Calculated properties

An O atom (bonded to H and C; donating an H bond to O) of intact adsorbed HCOOH on bare amorphous InGaZnO4 (coverage 0.86 per nm²) was studied in r²SCAN+rVV10 (remark: one small patch, and a learned potential made the glass; at best metastable, as a reacted form is lower), where its bond length O-H equals 1.03 Å, its bond length O-C equals 1.28 Å, its hydrogen-bond length from H to its acceptor (donated to O) equals 1.61 Å and its height above the adsorbate-free surface's top heavy atom equals 0.8 Å. An O atom (bonded to 2 In and 1 Zn; to 3 In and 1 Zn without the defect; 3.95 Å from the defect) at interstitial H (charge -1; as a hydroxyl; nearest metals Zn at 2.5 Å, Zn at 2.5 Å, Zn at 2.7 Å, In at 2.9 Å and Zn at 3.1 Å) in a-In-Zn-O (cation ratio In:Zn = 1:2) was studied in r2SCAN (remark: such values missed their lab check; a learned potential made the glass; it may ionize in a larger cell; metals trap two of the electrons, and in HSE06 such forms are almost never as stable as charge +1; includes a lasting rearrangement of the glass), where its quadrupole coupling C_Q of ¹⁷O equals 4.02 MHz and its field-gradient asymmetry η equals 0.25.